Calculations on a 2D sheet of trigonal ordered In0.5Ga0.5Te (P3m1) (1-layer-thick film) with PBEsol+D3 (remark: doubtful) yield an electron affinity of 3.8 eV.

With vdW-DF, we obtain for the (001) surface of Lu2TiO5 (Cmcm) (5.1 Å film) an electron affinity of 1.6 eV.

Calculations on a 2D sheet of monoclinic BiBr3 (P21/c) (2 monolayers) with optB88-vdW yield an electron affinity of 4.6 eV.

With HISS, we obtain for the (11-20) surface of rhombohedral ZnHg4Se2Te3 (R3m) (film thickness 6.6 Å) an electron affinity of 4.0 eV.

With HSE06, we obtain for the (110) surface of tetragonal Bi2SnCd (I-42d) (film thickness 9.5 Å) an electron affinity of 4.1 eV.

With PBEsol, we obtain for the (010) surface of monoclinic CuLaCaTe3 (P21/m) (film thickness 8.6 Å) an electron affinity of 3.4 eV.

Calculations on the (001) surface of BaSiSe3 (C2/m) (5.3 Å film) with PBEsol yield an electron affinity of 2.7 eV.

With rev-vdW-DF2, we obtain for the (010) surface of orthorhombic La2STe2 (Cmc21) (film thickness 8.8 Å) an electron affinity of 3.0 eV.

With PBEsol, we obtain for the (11-20) surface of rhombohedral SnCaO3 (R-3) (film thickness 11.0 Å) an electron affinity of 4.0 eV.

Calculations on a 2D sheet of ordered Hf0.6Zr0.4Se2 with MS1 yield an electron affinity of 5.0 eV.

With PBEsol, we obtain for the (010) surface of orthorhombic IrPTe (Pca21) (film thickness 12.1 Å) an electron affinity of 4.5 eV.

With HSE06, we obtain for the (010) surface of monoclinic HgCsFCl2 (P21/m) (film thickness 11.2 Å) an electron affinity of 3.0 eV.

Calculations on the (110) surface of cubic CdNaAs (F-43m) (film thickness 18.4 Å) with HSE06 yield an electron affinity of 3.4 eV.

Calculations on the (110) surface of monoclinic AlBiTe3 (P21/m) (film thickness 11.1 Å) with r2SCAN yield an electron affinity of 4.2 eV.

Calculations on the (101) surface of tetragonal PdGd2BaO5 (P4/mbm) (film thickness 4.4 Å) with PBEsol yield an electron affinity of 3.0 eV.

With r2SCAN, we obtain for the (010) surface of BeCdHgTe3 (Cm) (4.3 Å film) an electron affinity of 3.4 eV.